At the r²SCAN level, ScMo3Mn2Ru6Ga4 [R-3m, rhombohedral] shows a bulk modulus of 210 GPa.
Experimentally, MgSb2O6 (P42/mnm) has a density of 5.7 g/cm³ (bystromite, natural mineral). At the r²SCAN level, trirutile MgSb2O6 shows a density of 5.99 g/cm³, an energy above competing phases of -139 meV/atom and a cohesive energy of 4.60 eV/atom.
At the r2SCAN+rVV10 level, ScHf(CN2)2N [P-1] shows a volume of 13 Å³/atom.
At the r²SCAN level, Fe12Pd4N3 [Pmm2] shows an energy of formation of -0.1 eV/atom.
At the r2SCAN+U level, Fe2Ti2O7 [C2/c, monoclinic] shows a largest atomic moment of 3.89 μB, a magnetisation of 0.00 T and a lead of parallel spins over the best other order of -52.2 meV per magnetic atom.
At the r2SCAN+rVV10 level, V4Mo3O19 [P2_1/m, monoclinic] shows a theoretical band gap of 2.1 eV.
At the HSE06 level, ThVO4 [Cmc2_1, orthorhombic] shows a volume of 12 Å³/atom.
According to HSE06, CuFe3O6 [Ia-3, cubic] has a volume of 10 Å³/atom.
At the r2SCAN+rVV10 level, La3GaP4 [Pnma, orthorhombic] shows a volume of 25 Å³/atom.
At the r2SCAN+rVV10 level, In10SnS14 [Pm] shows an energy of formation of -0.7 eV/atom.
At the r²SCAN level, NdZr3Ta2 [P2_1/c, monoclinic] shows a volume of 23 Å³/atom.
According to r2SCAN+rVV10, Sr3MgAs2F4 [R3m, rhombohedral] has a net moment of 0.0 μB/atom.
At the r²SCAN level, a (210) slab of Ti2Pd2In [P4/mbm, tetragonal] shows a surface energy of 1.6 J/m2.
At the PBEsol level, Fe3PdSb4 [P6_3/mmc, hexagonal] shows a shear modulus of 63 GPa and a Young's modulus of 162 GPa.
According to r²SCAN, a (10-14) slab of NbCr4C3 [R-3m, rhombohedral] has a surface energy of 2.2 J/m2.
At the r²SCAN level, Nb6Mn6Zn2GeSi3 [P-6, hexagonal] shows a density of 7.19 g/cm³, an energy above competing phases of 51 meV/atom, a cohesive energy of 4.77 eV/atom and a states at Fermi level of 0.37 per eV per atom.